Calculated properties

## rhombohedral SnGeBi2Te5 (R3m), under +4.5% shear between [1-100] and [0001]
AM05 results
calculated minimum direct band gap: 0.364 eV